Calculated properties

| Crystal | Symmetry | Method | Result |
|---|---|---|---|
| Cs₉In₅Si₇O₂₆ | R3, No. 146 | r2SCANh | theoretical minimum direct energy gap 3.24 eV; density 4.88 g/cm³; energy relative to competing phases 52 meV/atom |
| FeAsTe | P2₁/c, No. 14 | HSE | theoretical minimum direct energy gap 1.62 eV |
| Mn₂SiO₆ | Pbcn, No. 60 | r2SCAN+U | theoretical minimum direct energy gap 1.86 eV |
| AuVCl₆ | P2₁/c, No. 14 | r2SCAN+U+rVV10 | theoretical minimum direct energy gap 1.25 eV |
| PtWSe4 | P312 | r2SCAN+rVV10 | theoretical minimum direct energy gap 0.55 eV |
| Li₅BO₄ | Pmmn, No. 59 | HSE | theoretical minimum direct energy gap 7.31 eV |
| MnFe₆(PO₄)₈ | P1, No. 1 | r2SCAN+U | theoretical minimum direct energy gap 0.54 eV |
| NaLiMgS₂ | P3m1, No. 156 | HSE | theoretical minimum direct energy gap 3.98 eV |
| BaZrF₆ | Fm-3m, No. 225 | HSE | theoretical minimum direct energy gap 9.16 eV |
| Fe₅O₈ | P4₃2₁2, No. 96 | HSE | theoretical minimum direct energy gap 1.64 eV; density 4.70 g/cm³; energy relative to competing phases 80 meV/atom |
| InRhO₂(OH)₂ | Pm, No. 6 | HSE | theoretical minimum direct energy gap 3.48 eV; theoretical electronic band gap Eg with SOC included 3.19 eV |
| SrCu₂F₆ | C2/m, No. 12 | r²SCAN | theoretical minimum direct energy gap 1.55 eV |